crystal & case & method & bond length from La to the ligand's phosphoryl O [Å] & distance from La to the nearest coordinated water oxygen [angstrom] & longest La–water bond distance [angstrom] \\
\hline
[La(HPO$_{4}$)(H$_{2}$O)$_{8}$]⁺ cation in water & capped square antiprismatic, singlet, ligand bound by 1 phosphoryl O, protonated at phosphoryl O; ligand, in any protonation state: phosphate & B3LYP-D4/C-PCM with no outer waters & 2.531 & 2.649 & 2.724 \\